DFT-HSE06 run on V_O + 2 F near the a-La2O3/a-SiO2 interface, in the amorphous La2O3, 1.8 Å away from interface 1 (remark: one site in one model; includes a wider rearrangement of the stack; not checked against measurements) finished: binding energy (positive if bound) relative to 2 free F atoms (charge 0 before and after) = 14.01 eV, binding energy (positive if bound) relative to 2 free F atoms (Fermi level at the CBM of amorphous La2O3) = 14.01 eV
HISS run on an O vacancy with added 2 F near the interface of monoclinic HfO2(001) on amorphous SiO2, 2.0 Å into the amorphous SiO2 from interface 1 (remark: one site in one model; a nearby site is lower; a lower state of another sort isn't counted; not checked against measurements) finished: binding energy (positive if bound) relative to 2 free F atoms (charge 0 before and after) = 12.28 eV, binding energy (positive if bound) relative to 2 free F atoms (Fermi level at the CBM of monoclinic HfO2) = 12.28 eV